- MnCo3 in Pm-3m: GGA-PBE (remark: doubtful) volume 10.3 A^3/atom
- AlScO3 in P3m1: GGA-PBE mass per unit volume 3.387 g/cm³, average distance from each atom to its closest neighbor 1.881 Å, unit-cell edge length a 3.142 Å, lattice constant c 6.877 Å, average distance from the Al site to its 6 nearest neighbors 2.269 Å [experiment: AlScO3 (perovskite, Pnma): density 4.28 g/cm³]